With CCSD(T)//PBE0-D3(BJ), we obtain for the gas-phase reaction BH2(SMe) → BH + MeSH (remark: not checked against measurements) an enthalpy of reaction at 298 K of 433.7 kJ/mol.
Calculations on the gas-phase reaction GaMe2(OiPr) + H2O → GaMe(OH)(OiPr) + CH4 with ωB97M-V//PBE0-D3(BJ) (remark: not checked against measurements) yield an enthalpy of reaction at 298 K of -69.2 kJ/mol, a reaction Gibbs free energy at 298 K and 1 bar of -64 kJ/mol, a reaction Gibbs free energy at 500 K and 1 bar of -61 kJ/mol and a reaction Gibbs free energy at 700 K and 1 bar of -58 kJ/mol.
Calculations on the gas-phase reaction AlMe2(nBu) → AlHMe2 + C4H8 (C4H8: 1-butene) with ωB97M(2)//PBE0-D3(BJ) (remark: not checked against measurements) yield an enthalpy of reaction at 298 K of 116.2 kJ/mol.
Calculations on the gas-phase reaction GeMe3(OEt) → GeHMe3 + MeCHO with ωB97M-V//PBE0-D3(BJ) (remark: not checked against measurements) yield an enthalpy of reaction at 298 K of 104.2 kJ/mol, a reaction Gibbs free energy at 298 K and 1 bar of 56 kJ/mol, a reaction Gibbs free energy at 500 K and 1 bar of 21 kJ/mol and a reaction Gibbs free energy at 700 K and 1 bar of -14 kJ/mol.
With r²SCAN-D4//PBE0-D3(BJ), we obtain for the gas-phase reaction CHCF → CCF + H an enthalpy of reaction at 298 K of 534.1 kJ/mol.
Calculations on the gas-phase ligand-exchange reaction RhCl(CO)2 + SiH(CH3)3 → RhH(CO)2 + SiCl(CH3)3 with CCSD(T)//ωB97X-D3(BJ) (remark: not checked against measurements) yield a ΔH_rxn at 298 K of -28.3 kJ/mol.
With ωB97M(2)//PBE0-D3(BJ), we obtain for the gas-phase reaction SiH2Br2 + H2O → SiHBr2(OH) + H2 an enthalpy of reaction at 298 K of -94.7 kJ/mol.
With ωB97M-V//PBE0-D3(BJ) in PySCF, we obtain for the gas-phase reaction SbH2(OEt) → SbH3 + MeCHO (remark: not checked against measurements) an enthalpy of reaction at 298 K of 62.1 kJ/mol.
With r²SCAN-D4//PBE0-D3(BJ), we obtain for the gas-phase reaction AlBrCl2 → AlBrCl + Cl (remark: not checked against measurements) an enthalpy of reaction at 298 K of 469.8 kJ/mol.
Calculations on the gas-phase reaction ZnCl(OiPr) → ZnHCl + Me2CO with ωB97M-V//PBE0-D3(BJ) (remark: not checked against measurements) yield an enthalpy of reaction at 298 K of 64.1 kJ/mol, a reaction Gibbs free energy at 298 K and 1 bar of 16 kJ/mol, a reaction Gibbs free energy at 500 K and 1 bar of -17 kJ/mol and a reaction Gibbs free energy at 700 K and 1 bar of -51 kJ/mol.
Calculations on the gas-phase ligand-exchange reaction RhCl3 + Zn(C2H5)2 → Rh(C2H5)Cl2 + Zn(C2H5)Cl with PBE0-D3(BJ)//ωB97X-D3(BJ) (remark: not checked against measurements; a ground state's spin is unsure) yield a ΔH_rxn at 298 K of -189.1 kJ/mol.
Calculations on the IrCl2 + SiH3Cl abstraction channel of the gas-phase IrCl3 + SiH3 reaction with PW6B95-D3(BJ)//ωB97X-D3(BJ) (remark: the same calculation in ωB97M-V missed its lab check on transition metals' reaction enthalpies; strong spin-orbit coupling is left out) yield a ΔH_rxn at 298 K of -210.6 kJ/mol.
With CCSD(T)//PBE0-D3(BJ), we obtain for the gas-phase reaction SiH3(NHEt) → SiH2 + EtNH2 (remark: not checked against measurements) an enthalpy of reaction at 298 K of 272.5 kJ/mol.
With ωB97M-V//PBE0-D3(BJ), we obtain for the gas-phase reaction GaH2(OMe) → GaH3 + HCHO (remark: not checked against measurements) an enthalpy of reaction at 298 K of 147.9 kJ/mol, a reaction Gibbs free energy at 298 K and 1 bar of 108 kJ/mol, a reaction Gibbs free energy at 500 K and 1 bar of 81 kJ/mol and a reaction Gibbs free energy at 700 K and 1 bar of 54 kJ/mol.
Calculations on the gas-phase reaction Hf(OiPr)4 + H2O → Hf(OH)(OiPr)3 + iPrOH with PBE0-D3(BJ) (remark: not checked against measurements) yield an enthalpy of reaction at 298 K of 11.9 kJ/mol and a ΔS of reaction at T = 298 K and p = 1 bar of 44 J/(mol K).
With PBE0-D3(BJ), we obtain for the gas-phase reaction SeH(iPr) → Se + C3H8 (remark: not checked against measurements) an enthalpy of reaction at 298 K of 166.4 kJ/mol and a ΔS of reaction at T = 298 K and p = 1 bar of 113 J/(mol K).